Calculated properties

According to r2SCAN+rVV10, P4/nmm ThOTe(001) on Fm-3m RbF(100) has a work of separation of 0.205 J/m², a shortest distance across of 3.60 Å and an interface dipole of 0.446 eV.